{"formula": "monoclinic AgK2As3Se6", "sg": "P21/c", "xc": "r²SCAN, of the electrons alone, at long wavelengths", "birefringence": 0.342, "refractive index": 2.573}
{"formula": "DyTaN2", "sg": "P63/mmc", "xc": "r2SCAN", "energy of formation [eV per atom]": -1.66}
{"formula": "LaIr3Al2", "sg": "P6/mmm", "xc": "PBEsol with the coupling to phonons", "Sommerfeld coefficient γ [mJ/(mol K²)]": 22.24}
{"formula": "hexagonal AlTi4C2P", "sg": "P-6m2", "xc": "PBEsol", "phonon-limited resistivity at 300 K along the best direction [μΩ cm]": 18.91, "ratio of the highest to the lowest resistivity by direction": 2.18, "phonon-limited resistivity at 77 K by Ziman's formula [μΩ cm]": 1.42, "rise of the phonon-limited resistivity with temperature at 300 K [% per K]": 0.45, "Drude lifetime of the electrons at 300 K [fs]": 14.3, "plasma energy in PBEsol [eV]": 3.85}
{"formula": "hexagonal Hg2BaLi3", "sg": "P6/mmm", "case": "wavelength: 555, thickness: 10", "xc": "PBEsol", "least plasma energy over polarisations [eV]": 4.05, "ratio of the second-greatest to the greatest of the three principal plasma energies": 0.80, "width of the clear window above the lowest plasmon [eV]": 0.00, "reflectance at 555 nm [%]": 73, "plasmonic quality −ε1/ε2 at 555 nm": 1.56, "lightness L*": 88}
{"formula": "rhombohedral NbBiPb2O6", "sg": "R3", "xc": "HSE06", "net moment [μB per atom]": 0.00}
{"formula": "monoclinic CuGe2P3", "sg": "Cc", "xc": "r²SCAN, of the electrons alone, at long wavelengths", "birefringence": 0.184, "refractive index": 3.961}
{"formula": "cubic Be2PdRh", "sg": "Fm-3m", "xc": "r2SCAN", "volume [Å³ per atom]": 10.8}
{"formula": "hexagonal TaAgSe2", "sg": "P63mc", "xc": "r²SCAN+rVV10", "volume [Å³ per atom]": 20.2}
{"formula": "KSb(PO4)2", "sg": "R-3", "case": "temperature: 300", "xc": "Boltzmann equation in PET-MAD (on a structure that the potential relaxed and DFT didn't)", "mean lattice thermal conductivity at 300 K by the Boltzmann equation in a learned potential [W/(m K)]": 1.80, "lattice thermal conductivity in its best direction at 300 K by the Boltzmann equation in a learned potential [W/(m K)]": 2.40, "lattice thermal conductivity in its worst direction at 300 K by the Boltzmann equation in a learned potential [W/(m K)]": 0.70, "ratio of the best direction's lattice thermal conductivity to the worst's at 300 K by the Boltzmann equation in a learned potential": 3.20, "mean lattice thermal conductivity with one isotope of each element at 300 K by the Boltzmann equation in a learned potential [W/(m K)]": 1.80, "mean width of the phonons, as a share of their frequency, at 300 K by the Boltzmann equation in a learned potential [%]": 4.9}
{"formula": "orthorhombic KSeO2F", "sg": "Pnma", "xc": "r²SCAN+rVV10", "net moment [μB per atom]": 0.00}
{"formula": "CsCl-type CdCa", "xc": "PBE", "energy of formation [eV per atom]": -0.36}
{"formula": "orthorhombic PdNiAc2", "sg": "Amm2", "xc": "r2SCAN", "density [g/cm³]": 9.54, "energy above competing phases [meV/atom]": 38, "cohesive energy [eV/atom]": 4.44, "states at Fermi level [per eV per atom]": 0.68}
{"formula": "trigonal Pd3Ru3Zr4Sc2", "sg": "P-3m1", "xc": "r2SCAN", "density [g/cm³]": 8.44, "energy above competing phases [meV/atom]": 89, "cohesive energy [eV/atom]": 5.85, "states at Fermi level [per eV per atom]": 0.65}
{"formula": "rhombohedral NbBa2TlO6", "sg": "R-3", "xc": "HSE06", "calculated band gap [eV]": 3.71}
{"formula": "rhombohedral Ge7Sb2Se10", "sg": "R-3m", "xc": "a symmetry test for polarity (on r²SCAN+rVV10's structure)", "ideal switching field [MV/cm]": 0.0}